DFT results

| formula | symmetry | method | result |
|---|---|---|---|
| CaCuScSeS2 | Cmcm | r2SCAN with spin–orbit coupling | valence spin splitting 0.00 meV; valence spin splitting coefficient α 0.00 eV Å; conduction spin splitting 0.00 meV; conduction spin splitting coefficient α 0.00 eV Å |
| tetragonal ordered Sr₀.₈Ca₀.₂Te | No. 139 | r2SCAN with spin–orbit coupling | valence spin splitting 0.00 meV; valence spin splitting coefficient α 0.00 eV Å; conduction spin splitting 0.00 meV; conduction spin splitting coefficient α 0.00 eV Å |
| orthorhombic Al1 As1 Te1 | No. 29 | r2SCAN with spin–orbit coupling | valence spin splitting 17 meV; valence spin splitting coefficient α 0.41 eV Å; conduction spin splitting 9 meV |
| La2MgSnO6 | P21/c | r2SCAN with spin–orbit coupling | valence spin splitting 0.00 meV; valence spin splitting coefficient α 0.00 eV Å; conduction spin splitting 0.00 meV; conduction spin splitting coefficient α 0.00 eV Å |